Calculated properties

Within r2SCAN meta-GGA, In2N in P-4m2 is found to have a net magnetic moment μ of 0.0 μ_B/atom.